Simulation summary

A neutral Se-site vacancy (site 3 of 5) in trigonal ZrTi4Se10 [P-3m1] (45-atom host supercell) was studied in r2SCAN, where its density of states within about 0.4 eV of the Fermi level equals 0.392 states/eV per atom.

Zn substituting for Cu in tetragonal copper(II) aluminate [I4_1/amd] (1 out of 4) was studied in HSEsol, where its net spin moment of the cell equals 3 μB and its largest spin moment on one atom equals 0.813 μB.

Within r2SCAN, the (100) surface of SrNiSi3 [I4mm] (12.4 Å film) is found to have a calculated band gap of 0.0 eV.

Within LDA, a neutral Al-on-As antisite defect (site 2 of 4) in rhombohedral Al7P3As4 [R3m] (56-atom host supercell) (remark: doubtful) is found to have a net spin moment of the cell of 0.221 μB and a largest spin moment on one atom of 0.093 μB.

Ir substituting for Co (site 5 of 7) in trigonal Ru2Co7Cu7 [P3m1] (Ir doping level: 14.3%) was studied in r2SCAN, where its density of states within about 0.4 eV of the Fermi level equals 0.674 states/eV per atom, its spin polarisation near the Fermi level equals -29.76 %, its net spin moment of the cell equals 10.73 μB and its largest spin moment on one atom equals 1.981 μB.

Within PBEsol, a neutral Zn-site vacancy (site 3 of 3) in monoclinic MgZnSe2 [Cm] (24-atom host supercell) (remark: doubtful: it relaxed to a cell whose proportions differ from the given one's by over 8%) is found to have a net spin moment of the cell of 1.444 μB and a largest spin moment on one atom of 0.214 μB.

Cl substituting for O (site 1 of 2) in AcCd2BiO6 [R3] (1 in 18) was studied in r2SCAN, where its lattice constant a equals 5.884 Å, its lattice constant c equals 15.73 Å, its mean distance from the doped site to its 4 nearest neighbours equals 2.810 Å and its change in volume per atom equals 4.481 %.

The (100) surface of Ca2Pd2Bi [C2/c] (14.6 Å film) was studied in r2SCAN, where its surface energy equals 0.8 J/m².

Within r2SCAN, the neutral Li interstitial in cubic Mg4HfSnO8 [F-43m] (28-atom host supercell) is found to have a largest shift of a host atom of 0.313 Å.

As substituting for Si in HfNi2Si2 [I4/mmm] (1 in 18) was studied in rev-vdW-DF2 (remark: doubtful: it includes the strain energy of another functional's geometry), where its substitution energy equals 0.8 eV.

Pd substituting for Ta in tetragonal ditantalum silicide [I4/mcm] (1 out of 16) was studied in r2SCAN+D3(BJ)+SOC, where its substitution energy equals 1.0 eV.

Nb5Cu [P4/mmm] was studied in PET-OMat-S (machine-learned potential), where its lowest optical phonon at the zone centre (negative if imaginary) equals 69.15 cm⁻¹.

Within r2SCAN, a neutral Hg-site vacancy (site 3 of 3) in orthorhombic Hg3Zn2SeTe4 [Imm2] (30-atom cell, chemical potentials of the pure elements) is found to have a formation energy of 1.7 eV.

The (11-20) surface plane of hexagonal HfTiPd4Al2 [P-6m2] (6.3-Å-thick slab) was studied in r2SCAN, where its density of states within about 0.2 eV of the Fermi level equals 0.869 states/eV per atom.

Within vdW-DF3-opt1, a neutral Si-site vacancy (site 2 of 3) in trigonal Sn3Ge2Si3 [P3m1] (32-atom cell, chemical potentials of the pure elements) (remark: doubtful: it includes the strain energy of another functional's geometry) is found to have a formation energy of 0.9 eV.

Within PBEsol, AlBiV2O8 [P-1] is found to have a formation energy of -2.3 eV per atom.

Within SevenNet-l3i5 (machine-learned potential), orthorhombic Nb4Pt [Fmmm] is found to have a bulk modulus of 187 GPa.

In substituting for Zn (site 1 of 2) in rhombohedral AgZn2Ga [R3m] (In doping level: 12.5%) was studied in LDA, where its density of states within about 0.4 eV of the Fermi level equals 0.311 states/eV per atom.

A neutral Si self-interstitial in orthorhombic CaLaGaSi [Amm2] (28-atom host supercell) was studied in r2SCAN, where its density of states within about 0.4 eV of the Fermi level equals 0.430 states/eV per atom.

monoclinic Sr4SbBr5 [C2/m] was studied in HSE06, where its formation energy equals -2.1 eV per atom.

rhombohedral TiVO3 [R32] was studied in r2SCAN+D3(BJ), where its largest spin moment on one atom equals 1.819 μB.

tetragonal Ba2SrMg [P4mm] was studied in r2SCAN, where its lattice constant a equals 4.327 Å and its lattice constant c equals 11.14 Å.

orthorhombic ZrNbFe2P2 [Pmn2_1] was studied in HISS, where its calculated band gap equals 0.0 eV.

Within r2SCAN+rVV10, a neutral Cu-on-Hf antisite in KCuHfS3 [Cmcm] (36-atom cell) (remark: doubtful: the moment doesn't fit the electron count, so bands are partly filled on this k-mesh) is found to have a net spin moment of the cell of 2.59 μB and a largest spin moment on one atom of 0.478 μB.

The (100) surface plane of tetragonal MgIrZn2 [I4/mmm] (3.8-Å-thick slab) was studied in HISS+SOC (remark: doubtful: it includes the strain energy of another functional's geometry), where its surface energy equals 1.2 J/m².

Within r2SCAN+rVV10, the (001) surface plane of monoclinic RbTiSe2 [C2/c] (11.0-Å-thick slab) is found to have a net magnetic moment of 0.2 μB per atom.

Within LDA, the (100) surface plane of tetragonal MgCo2B2 [I4/mmm] (3.4-Å-thick slab) is found to have a density of states within about 0.2 eV of the Fermi level of 0.743 states/eV per atom.

The (010) surface plane of monoclinic Ag2Pd3Sn [C2/m] (6.2-Å-thick slab) was studied in r2SCAN, where its density of states within about 0.2 eV of the Fermi level equals 0.438 states/eV per atom.

Nb substituting for Ti in tetragonal ZrTiFe2 [P4/mmm] (1 out of 8) was studied in vdW-DF3-opt2, where its density of states within about 0.4 eV of the Fermi level equals 0.764 states/eV per atom.

Within LDA, I substituting for Se (site 1 of 3) in La8As3Se5 [R-3m] (1 in 10) is found to have a density of states within about 0.4 eV of the Fermi level of 0.443 states/eV per atom.

Within SevenNet-0 (machine-learned potential), tetragonal Fe2NiZnN [P4/mmm] is found to have a bulk modulus of 171 GPa.

Within LAK, a neutral I self-interstitial in trigonal AcHgO6I [P312] (27-atom cell, chemical potentials of the pure elements) (remark: doubtful: it includes the strain energy of another functional's geometry) is found to have a formation energy of 3.3 eV.